Calculated properties

Pd2TeCl2 (Ibam)
functional: derived from perturbation theory for the dielectric response (r2SCAN)
difference between the two largest principal indices: 0.797

Lu2OSI2 (P2_1/m)
functional: derived from perturbation theory for the dielectric response (r2SCAN)
difference between the two largest principal indices: 0.196

NbNaI2Cl6 (P-1)
functional: derived from perturbation theory for the dielectric response (r2SCAN)
difference between the two largest principal indices: 0.460

orthorhombic TlF (Pbcm)
functional: derived from perturbation theory for the dielectric response (r2SCAN)
difference between the two largest principal indices: 0.025